Computed values

lanthanum scandium oxide (space group P2₁/m) by DFT-PBEsol -> total (electronic + ionic) dielectric constant 15 [experiment: LaScO3 (Pnma): static permittivity 30 (298 K)]
Ge₂TeSe₆ (space group C2/m) by OFR2 (remark: doubtful: it includes the strain energy of another functional's geometry) -> formation energy -0.1 eV atom⁻¹
InNi₂Pd (space group P4/mmm) by hybrid DFT (HSE06) (remark: doubtful: it relaxed to a cell whose proportions differ from the given one's by over 8%) -> net magnetization 0.4 Bohr magnetons per atom
K2TiRuC6 (space group Fm-3m), on the lattice of K2TiRuO6 by r²SCAN+D3(BJ)-ATM -> mean density of states in a window of roughly ±0.2 eV centred on E_F 0.409 states/eV per atom
InCrCu₂O₄ (space group C2/m) by DFT-PBEsol (remark: not the ground state) -> average volume per atom 12 Å^3/atom
TaRb₂SI₅ (space group I4mm) by WC (remark: doubtful: it includes the strain energy of another functional's geometry) -> formation energy -1.1 eV atom⁻¹
PtV₃S₃Se₅ (space group P3m1), in the Sn₃PtS₃Se₅ lattice by rev-vdW-DF2 -> mean density of states in a window of roughly ±0.4 eV centred on E_F 0.768 states/eV per atom, spin polarization around the Fermi energy 79.08 %, largest on-site spin moment 1.473 μB
AuNaS₂ (space group Pmmm) by DFT (LDA) -> average volume per atom 21 Å^3/atom
Ru3As7P5 (space group P1), +1% uniaxial strain along [010] by PBE0 -> calculated minimum direct band gap 2.384 eV
V₃B₂ (space group P4/mbm) by HISS -> calculated VBM–CBM gap 0.0 eV [experiment: band gap 0 eV (metallic, no gap)]
Ge4S3Se (space group I4/mmm) by PET-MAD-S 1.6 (machine-learned potential) -> formation energy -0.2 eV atom⁻¹
TiPt4Al (space group Cmmm), +3% biaxial strain in the (001) plane by DFT-PBEsol -> average volume per atom 15 Å^3/atom